Q: What does r2SCAN give for MoCr (Pm-3m)?
A: The real part of the dielectric constant at a wavelength of 633 nm is 4.8 and the imaginary permittivity ε″ at 633 nm is 36.

Q: What does r2SCAN give for Sc5Ir4Ga (P4/mmm)?
A: The principal component of the electric field gradient at the gallium site is 1.82 ×10²¹ V/m², the EFG asymmetry parameter η at the Ga site is 0.00, the absolute value of the nuclear quadrupole coupling constant of gallium is 7.54 MHz and the highest NQR transition frequency for Ga is 3.77 MHz.